[SevenNet-0 (machine-learned potential)] Hg3Cd3S4Se2 (Cm, #8), [100] axis strained uniaxially by -1.6%: cell volume per atom = 27.8 Å³/atom
[HSE06@PBE] BiSrO2I (Cmcm, #63), -1.5% axial strain along [100] at fixed cross-section: calculated minimum direct energy gap = 4.291 eV
[GFN1-xTB (tight binding)] wurtzite GaN (P63mc), +0.75% biaxial strain in the (0001) plane: strain-induced change in total energy = 0.971 meV/atom, mean in-plane normal stress in the tension-positive convention = 1.581 GPa
[r²SCAN+rVV10] MAX-phase GaV2N, [0001] axis strained uniaxially by +2%: DOS within ~0.2 eV of EF = 0.759 states/eV per atom